compound; system; theory; remark; result
solid Ti(C10H24N2P)2(NMe2)2 (C10H24N2P has SMILES CN(C)P(=[N-])(C(C)(C)C)C(C)(C)C); molecular crystal, SG P21/c, 4 f.u./primitive cell; rev-vdW-DF2; "this method missed its lab check on differences between like compounds; this functional's sublimation energies depend on the pseudopotentials"; "static sublimation energy (no vibrations) 151.1 kJ/mol; sublimation enthalpy at 298 K (estimated as the static energy minus 2RT) 146.1 kJ/mol; energy to separate the crystal into unrelaxed molecules 158.5 kJ/mol; energy change of a free molecule on relaxing from its shape in the crystal -7.4 kJ/mol"
amorphous GaZnO_x (Ga/Zn = 1/2); "Zn atom (bonded to 4 O; 1.94 Å from the defect) at an O vacancy (charge 0; the missing O was bonded to 1 Ga and 2 Zn; nearest metals Ga at 1.5 Å, Zn at 1.5 Å, Zn at 1.9 Å, Ga at 3.0 Å and Zn at 3.3 Å)"; HSE06 on r2SCAN geometries; "such values missed their lab check; a learned potential made the glass; the sign means little, as η is near 1"; quadrupole coupling C_Q of ⁶⁷Zn -19.1 MHz